First-principles data

HSE06 + spin-orbit coupling gives hole carriers in half-Heusler TaRuSb a S at carrier concentration 1e+18 cm⁻³ and T = 600 K of 694 μV/K, a S at carrier concentration 1e+19 cm⁻³ and T = 600 K of 496 μV/K, a S at carrier concentration 1e+20 cm⁻³ and T = 600 K of 303 μV/K and a S at carrier concentration 1e+21 cm⁻³ and T = 600 K of 139 μV/K.

DFT (r2SCAN) gives MnScGaS₄ in Pnma (at T = 300 K) a κL,a of 2.3 W/m·K, a b-direction phonon thermal conductivity kph of 3.4 W/m·K and a κL along c of 3.6 W/m·K.

DFT (r2SCAN) gives LuCuO₂ in P6₃/mmc a frequency of the highest polar LO mode of 723 1/cm.

DFT (r2SCAN) gives CoPt₈ in I4/mmm a percent change in lattice parameter a per 1% change in volume of 0.34 and a Δc/c (%) per 1% ΔV/V of 0.33.

r2SCAN + spin-orbit coupling predicts that CB electrons in SrPdF₆ in R3̄ (remark: The electrons are so heavy that they may hop rather than move in bands, which the calculation assumes) has a S at carrier concentration 1e+18 cm⁻³ and T = 300 K of -779 μV/K, a S at carrier concentration 1e+19 cm⁻³ and T = 300 K of -580 μV/K, a S at carrier concentration 1e+20 cm⁻³ and T = 300 K of -383 μV/K and a S at carrier concentration 1e+21 cm⁻³ and T = 300 K of -191 μV/K.

DFT (r2SCAN) gives α-Gd₂S₃ (at T = 300 K) a v_median of heat carriers along the axis of largest κ of 1.7 km/s and a median phonon lifetime (heat-carrying modes, κ_max direction) of 7.3 ps.

hybrid DFT (HSE06) gives Ag₂MgGeO₄ in I4̄ a high-frequency dielectric constant ε∞ of 3.62, a refractive index n of 1.90, a linear birefringence of 0.036, a normal-incidence reflectance below the band gap of 0.097 and a high-frequency polarizability α∞ of 12.2 Å³ per formula unit.

HSE06 + spin-orbit coupling gives CB electrons in Au₃P₁₁ in Cm a (S²σ/τ)_max at room temperature of 13 ×10¹⁰ W/(m K² s), a (S²σ/τ)_max at T = 600 K of 30 ×10¹⁰ W/(m K² s) and a (S²σ/τ)_max at T = 900 K of 41 ×10¹⁰ W/(m K² s).